First-principles data

crystal  space group  case  method  remark  result
V2MoAu  P4/mmm  Zn substituting for Au, 1 in 8  HSE12s  -  density of states within about 0.4 eV of the Fermi energy 0.801 states/eV per atom
Sn2VMoS8  P3m1  -  LDA  -  density of states within about 0.4 eV of the Fermi energy 0.315 states/eV per atom; largest local spin magnetic moment μ_spin 0.647 μ_B
FeRh2Se4  P-1  -  PBEsol  -  density of states within about 0.4 eV of the Fermi energy 0.631 states/eV per atom; largest local spin magnetic moment μ_spin 1.427 μ_B
AlZr6Te2  P31m  neutral point defect Te(i), 27-atom cell  HISS  -  density of states within about 0.4 eV of the Fermi energy 0.513 states/eV per atom
CuAgHf2  P4mm  neutral point defect Vac(Cu), 32-atom cell  PBEsol  -  density of states within about 0.4 eV of the Fermi energy 0.526 states/eV per atom
Cu2Ti  Cmcm  -  PBEsol  -  density of states within about 0.4 eV of the Fermi energy 0.590 states/eV per atom
Al3Ir  P6_3/mmc  point defect As(Ir), 25% As  MS-PBEl  -  density of states within about 0.4 eV of the Fermi energy 0.251 states/eV per atom
Bi3Ga3Zr10  P-62m  neutral point defect Bi(Zr) (next to 3 Bi, 2 Ga and 10 Zr), 32-atom cell  LDA  -  density of states within about 0.4 eV of the Fermi energy 0.723 states/eV per atom
Mn3V2Ta  P4/mmm  neutral point defect Mn(V), 24-atom cell  r2SCAN  doubtful: the cells may be in different spin or electronic states, so their differences needn't come from the stated change  density of states within about 0.4 eV of the Fermi energy 0.542 states/eV per atom; spin polarization near the Fermi level -4.48 %; total magnetic moment per cell 7.729 μ_B; largest local spin magnetic moment μ_spin 3.267 μ_B
Zr4NbC5  R-3m  neutral Zr vacancy (site 1 of 2), 30-atom cell  SG4  -  density of states within about 0.4 eV of the Fermi energy 0.259 states/eV per atom
In2GeSTe2  I4mm  As substituting for S, 1 in 5  rMS-RPBEl  -  density of states within about 0.4 eV of the Fermi energy 0.368 states/eV per atom
GaGeSb  P-3m1  point defect As(Ge), 1 in 8  vdW-DF2  -  density of states within about 0.4 eV of the Fermi energy 0.207 states/eV per atom